Simulation summary

At the r2SCAN+U level, LiCuMg5NiO8 (Immm) shows a crystal density of 4.32 g/cc and a formation energy ΔE_cp relative to the most competing phases of 5 meV/atom.
According to r2SCAN+rVV10, TbInZrS5 (P-1) (remark: 4f moments left out) has a net magnetization of 0.00 Bohr magnetons per atom.
According to DFT-r2SCAN, Ni₂FeRe (Pmma) has a maximum magnetic moment on an individual atom of 2.84 Bohr magnetons, a magnetic polarization J of 0.00 T, a spin polarization ratio at the Fermi energy (absolute value) of 0.00 % and an energy gain of the FM state over the most stable alternative spin configuration of -4 meV per magnetic atom.
At the DFT-r2SCAN level, Fe₂CsP₄ (Fddd) shows a net magnetization of 0.00 Bohr magnetons per atom.
At the DFT-r2SCAN level, the (121) surface of ordered W₀.₈Mo₀.₂ (I4/m) shows an electron work function of 4.81 eV.
At the DFT-r2SCAN level, Zn3GaN3 (R3m) shows a cell volume per atom of 11.6 A^3/atom.
According to r2SCAN+rVV10, SnMgLa₂Te₆ (P2₁/c) has an E_form of -1.22 eV/atom.
At the DFT-r2SCAN level, Nb₄Si (P4bm) shows a net magnetization of 0.00 Bohr magnetons per atom.
According to r2SCAN+U, TcTi₂Sr₃O₉ (P3̄m1) has a modulus of rigidity of 113 GPa and an elastic modulus of 283 GPa.
According to DFT-r2SCAN, NaAgSiF6 (P321) has a calculated bandgap of 3.61 eV.
At the r2SCAN+rVV10 level, Ir₃BSb (P1) shows a cell volume per atom of 15.5 A^3/atom.
At the DFT-r2SCAN level, Sr6C (P-31m) shows an E_form of 0.15 eV/atom.
According to DD-RSH-CAM, Ca₂SiO₄ (Fd3̄m) has a calculated DD-RSH-CAM E_g(min. direct) − E_g(fundamental) of 0.41 eV.
At the DFT-r2SCAN level, the (110) surface of Ti₂InSe₄ (Fd3̄m) shows a surface energy σ of 0.49 J m-2.
According to DFT-r2SCAN, Ni₃Ge₂ (R3̄m) has a bulk modulus of 163 GPa.
At the DFT-r2SCAN level, Ta₂Hf₄C₃N₂ (R3̄m) shows a modulus of rigidity of 179 GPa and an elastic modulus of 439 GPa.